- Ba4PdP2 in I-42d: r2SCAN and r2SCAN+rVV10 (remark: signs depend on the cell's orientation) electro-optic coefficient r63 -1.88 pm/V, electro-optic coefficient r41 -0.22 pm/V
- NaLuS2 in R-3m: DFT (r2SCAN) F_vib(50 K) 34 meV per atom, F_vib(100 K) 30 meV per atom, F_vib(200 K) 13 meV per atom, F_vib(298 K) -15 meV per atom, F_vib(600 K) -142 meV per atom, F_vib(1000 K) -371 meV per atom
- Ca3Ti2O7 in Cmc2_1, at 300 K: DFT (r2SCAN) Λ_median of heat-carrying phonons 17 nm, median velocity of the phonons responsible for heat conduction 3.7 km s⁻¹, τ_median of heat-conducting phonons 4.3 ps
- MgZn2BeO4 in I-42m, at 300 K: DFT (r2SCAN) frequency ω at which the normalized cumulative κL of 100 nm grains reaches 50% 115 cm-1, frequency ω at which the normalized cumulative κL of 100 nm grains reaches 90% 267 cm-1
- BaLa2MnSe5 in I4/mcm, at 300 K: r2SCAN+rVV10 phonon thermal conductivity 0.96 W/(m·K), monoisotopic lattice thermal conductivity 0.96 W/(m·K), phonon thermal conductivity for a grain size of 100 nm 0.80 W/(m·K), lattice heat diffusivity 0.65 mm²/s, isochoric heat capacity per unit volume 1.46 MJ/(m³ K), Cv-weighted anharmonic phonon linewidth as % of frequency 3.1
- Al4CON2 in I-42m, at 600 K: DFT (r2SCAN) phonon thermal conductivity 37 W/(m·K), monoisotopic lattice thermal conductivity 37 W/(m·K), phonon thermal conductivity for a grain size of 100 nm 26 W/(m·K), lattice heat diffusivity 11 mm²/s, isochoric heat capacity per unit volume 3.36 MJ/(m³ K), Cv-weighted anharmonic phonon linewidth as % of frequency 0.86
- Mg4P6N12S in I-43m: hybrid DFT (HSE06) optical dielectric constant 3.60, refractive index n 1.90, birefringence 0.000, reflectivity below the band gap 0.096, electronic polarizability αe 31.5 Å³ per formula unit
- ZnGa2Te4 in P-42m, holes: HSE06 + SOC maximum S²σ/τ at 300 K 6.9 ×10¹⁰ W/(m K² s), maximum S²σ/τ at 600 K 22 ×10¹⁰ W/(m K² s), maximum S²σ/τ at 900 K 45 ×10¹⁰ W/(m K² s)